First-principles data

Al₄Zn₃Ca (space group P4/mmm) / r²SCAN / unscreened plasma energy of free electrons 5.62 eV / least unscreened plasma energy over polarisations 3.93 eV / lowest plasmon 13.55 eV / sunlight absorbed by an opaque piece 37 % / daylight through a 10 nm film 12 % / width of hyperbolic range 0.00 eV
Al₂CoMn (space group P4/mmm) / r²SCAN / unscreened plasma energy of free electrons 4.61 eV / least unscreened plasma energy over polarisations 4.07 eV / lowest plasmon 18.90 eV / sunlight absorbed by an opaque piece 49 % / daylight through a 10 nm film 25 % / width of hyperbolic range 0.00 eV
Mn₃MoV₂ (space group P4/mmm) / r²SCAN / unscreened plasma energy of free electrons 4.65 eV / least unscreened plasma energy over polarisations 4.24 eV / lowest plasmon 11.48 eV / sunlight absorbed by an opaque piece 43 % / daylight through a 10 nm film 24 % / width of hyperbolic range 0.00 eV
CrMo₂Si (space group P4₂/mmc) / r²SCAN / unscreened plasma energy of free electrons 4.58 eV / lowest plasmon 22.10 eV / sunlight absorbed by an opaque piece 39 % / daylight through a 10 nm film 13 % / width of hyperbolic range 0.00 eV / mean interband ε2 from 800 to 2500 nm 46